compound & space group & system & method & result \\
\hline
NaGaGeO$_4$ & I$\bar{4}$ & Cd at the Ga position (Cd$_{Ga}$), 1 in 5 & r2SCAN & cell parameter a 5.007 Å; cell length c 8.202 Å; average of the 4 shortest interatomic distances from the doping site 2.145 Å; relative change in mean atomic volume 3.222 % \\
HfTiGe$_2$O$_8$ & Imm2 & - & DD-RSH-CAM & calculated largest gap near E$_F$ 4.750 eV; calculated E$_{gap}$ (HOMO-LUMO) 4.750 eV \\
Ca$_2$Ag & - & (10$\bar{1}$0)-oriented film, about 7 Å thick, with La for the outermost Ca & PBEsol & electronic density of states near the Fermi level (within about 0.2 eV) 1.325 states/eV per atom \\
β-Y$_2$Si$_2$O$_7$ & - & Sn at the Y position (Sn$_{Y}$), 1 in 6 & PBEsol & total spin magnetic moment of the cell 1 μB; largest atomic spin magnetic moment 0.236 μB \\
SrSnGeO$_5$ & C2/c & Bi at the Ge position (Bi$_{Ge}$), 1 in 4 & vdW-DF-cx & calculated E$_{gap}$ (HOMO-LUMO) 0.000 eV \\
Mg$_2$NF & I4$_1$/amd & - & HSE06 & calculated minimum direct band gap 3.691 eV; median photon energy of the optical transitions 9.960 eV \\
CrRh$_8$(100) surface & I4/mmm & 8.0 Å film & rev-vdW-DF2 & WF 4.76 eV \\
Ca4In2O & I41/amd & (110) surface, 8.6 Å film & r2SCAN & γ$_{surf}$ 0.86 J m-2 \\